With PBEsol+DMFT, we obtain for nickel antimonide (Ni$_3$Sb) (No. 139) a largest lasting moment of a d shell in the paramagnet of 0.095 μB, a largest instantaneous moment of a d shell of 0.966 μB and a mass enhancement of the quasiparticles of 1.467. With PBEsol+DMFT, we obtain for cesium molybdenum fluoride (Cs$_2$MoF$_5$) (No. 123) (-1.5% (001) biaxial strain) (remark: not the ground state) a largest lasting moment of a d shell in the paramagnet of 2.852 μB and a largest instantaneous moment of a d shell of 2.949 μB. Calculations on tantalum vanadium nitride (Ta$_4$V$_2$N$_3$) (No. 12) with PBEsol+DMFT yield a largest lasting moment of a d shell in the paramagnet of 0.263 μB, a largest instantaneous moment of a d shell of 1.829 μB and a mass enhancement of the quasiparticles of 1.249. Calculations on GeCu$_2$O$_4$ (No. 70) with PBEsol+DMFT yield a largest lasting moment of a d shell in the paramagnet of 0.856 μB and a largest instantaneous moment of a d shell of 0.939 μB. With PBEsol+DMFT, we obtain for intermetallic Ta$_5$Ru (No. 12) (uniaxial strain ε = +3% along [010]) a largest lasting moment of a d shell in the paramagnet of 0.064 μB, a largest instantaneous moment of a d shell of 1.512 μB and a mass enhancement of the quasiparticles of 1.020. Calculations on intermetallic Zr$_3$RhAl$_3$Sn$_2$ (No. 189) with PBEsol+DMFT yield a largest lasting moment of a d shell in the paramagnet of 0.094 μB, a largest instantaneous moment of a d shell of 1.168 μB and a mass enhancement of the quasiparticles of 1.018. With PBEsol+DMFT, we obtain for intermetallic HfPtNiZn (No. 44) a largest lasting moment of a d shell in the paramagnet of 0.106 μB, a largest instantaneous moment of a d shell of 0.996 μB and a mass enhancement of the quasiparticles of 1.186. With PBEsol+DMFT, we obtain for W$_4$Ti$_2$CN$_5$ (No. 156) a largest lasting moment of a d shell in the paramagnet of 0.155 μB, a largest instantaneous moment of a d shell of 1.474 μB and a mass enhancement of the quasiparticles of 1.092. With PBEsol+DMFT, we obtain for MnFeB2 (Imm2) a largest lasting moment of a d shell in the paramagnet of 0.351 μB, a largest instantaneous moment of a d shell of 1.851 μB and a mass enhancement of the quasiparticles of 1.415. Calculations on WC-type niobium(III) nitride with PBEsol+DMFT yield a largest lasting moment of a d shell in the paramagnet of 0.068 μB, a largest instantaneous moment of a d shell of 1.566 μB and a mass enhancement of the quasiparticles of 1.075. With PBEsol+DMFT, we obtain for scandium manganese silver carbide (Sc$_2$MnAgC) (No. 123) (uniaxially strained by +1.5% along [001], zero transverse strain) a largest lasting moment of a d shell in the paramagnet of 2.722 μB and a largest instantaneous moment of a d shell of 3.090 μB. With PBEsol+DMFT, we obtain for intermetallic V$_3$W$_5$ (No. 229) (lattice fixed to that of Nb$_3$W$_5$) a largest lasting moment of a d shell in the paramagnet of 0.111 μB, a largest instantaneous moment of a d shell of 1.810 μB and a mass enhancement of the quasiparticles of 1.108.